1. orthorhombic Sr2Nb2O7 (strontium niobium oxide) in Imma: r2SCAN meta-GGA density 5.17 g cm⁻³, E_compound − E_competing phases 38 meV atom⁻¹, cohesive energy E_c 6.47 eV per atom; vs experiment: Sr2Nb2O7 (Cmc21): density = 5.1 g/cm³ (X-ray density)
2. monoclinic KGaS2 (potassium gallium sulfide) in C2/c, nonmagnetic calculation: optB86b-vdW density 2.75 g cm⁻³
3. ZrNi4Ir in F-43m: DFT (PBE) net magnetization 0.20 μB per atom
4. cubic (3C) GaInN2 layer with a thickness of 20 µm and a doping density of 2 × 10¹⁵ cm⁻³: Golden-rule ionisation rates on PBE orbitals with energies corrected to HSE06 hole impact ionization threshold energy 2.53 eV
5. orthorhombic TbRe4Si2 (terbium rhenium silicide) in Cmmm: r2SCAN meta-GGA ΔH_f -0.49 eV per atom
6. tetragonal TaO(PO4) in P4/n: r2SCAN meta-GGA density 5.84 g cm⁻³, E_compound − E_competing phases 20 meV atom⁻¹, cohesive energy E_c 6.44 eV per atom
7. InOOH-type ScO(OH): r2SCAN+rVV10 V/N 9.4 Å3/atom
8. tetragonal BaGa2Te4 (barium gallium telluride) in P4/nbm: r2SCAN+rVV10 density 5.38 g cm⁻³, E_compound − E_competing phases -48 meV atom⁻¹, cohesive energy E_c 3.55 eV per atom
9. monoclinic NaBaBO3 in C2/m: DFT (PBE) calculated minimum direct energy gap 3.79 eV
10. CaLa2PtGe2 in P21/m, (101) surface: r2SCAN meta-GGA specific surface energy 0.63 J/m²
11. orthorhombic intermetallic BaNiSn in Pnma: r2SCAN meta-GGA net magnetization 0.00 μB per atom
12. NiAs-type ScTe: DFT (PBE) density 5.57 g cm⁻³, E_compound − E_competing phases -96 meV atom⁻¹, cohesive energy E_c 4.44 eV per atom, N(E_F) 0.80 per eV per atom; vs experiment: density = 5.65 g/cm³ (hexagonal, 298 K)
13. orthorhombic LiGaO2 (lithium gallium oxide) in Pmc21: r2SCAN+rVV10 ΔH_f -2.24 eV per atom
14. MnP-type WP: r2SCAN meta-GGA density 12.28 g cm⁻³, cohesive energy E_c 6.07 eV per atom, N(E_F) 0.365 per eV per atom; vs experiment: density = 12.3 g/cm³ (MnP-type)
15. hexagonal intermetallic Pd2PtSn3 in P63/mcm: r2SCAN meta-GGA net magnetization 0.00 μB per atom
16. cubic CsBaAs (cesium barium arsenide) in F-43m: PBEsol, harmonic lowest non-acoustic phonon frequency at Γ using the PBEsol functional (negative values denote imaginary modes) 66 cm^-1, highest Γ-point phonon frequency without LO-TO splitting (PBEsol) 112 cm^-1, lowest cell-doubling zone-boundary phonon frequency from PBEsol (imaginary frequencies given as negative) 33 cm^-1, most negative phonon frequency (PBEsol, 0 if no imaginary modes) 0 cm^-1, upper edge of the PBEsol phonon spectrum 136 cm^-1, ⟨ω_ph⟩ from PBEsol 74 cm^-1